DFT results

With HSE06 hybrid DFT, we obtain for the V_Si–C_Si complex in 4H-SiC (4H polytype, charge -2, spin 1, on the hexagonal site of Si and the quasi-cubic site of Si, about C1 symmetry, nucleus: Si with 4 C at 1.82 to 1.91 Å, 3.78 Å from the atom with the most spin) an atomic spin population (Voronoi partitioning) of 0.006 electrons, a s-projected spin magnetization within the atom's PAW sphere of -0.003 electrons, a l = 1 component of the spin population in the atom's PAW sphere of -0.006 electrons and a d-orbital spin population in the atom's PAW sphere of 0.010 electrons. Calculations on the O_i–H_i complex in ferroelectric orthorhombic HfO2 (charge 0, spin 1/2, about C1 symmetry, nucleus: Hf with 8 O at 2.09 to 2.58 Å, 2.12 Å from the atom with the most spin) with r2SCAN on HSE06 geometries (remark: this charge is never the stable one; the electron may be partly the host's own) yield an atomic spin population (Voronoi partitioning) of -0.001 electrons. Calculations on Ga on Si's site next to interstitial H in α-quartz SiO2 in P3221 (charge -1, spin 1/2, about C1 symmetry, nucleus: Si with 4 O at 1.57 to 1.63 Å, 3.23 Å from the atom with the most spin) with PBEsol on HSE06 geometries (remark: this charge is never the stable one) yield an atomic spin population (Voronoi partitioning) of 0.008 electrons. With HSE06 hybrid DFT, we obtain for Cu on Ti's site in anatase TiO2 in I41/amd (charge 0, spin 3/2, about C2v symmetry, nucleus: Ti with 6 O at 1.81 to 2.10 Å, 3.15 Å from the atom with the most spin, mean of 2 alike) (remark: a lower, rearranged state exists) an atomic spin population (Voronoi partitioning) of -0.022 electrons, a s-projected spin magnetization within the atom's PAW sphere of -0.002 electrons, a l = 1 component of the spin population in the atom's PAW sphere of -0.003 electrons and a d-orbital spin population in the atom's PAW sphere of -0.021 electrons.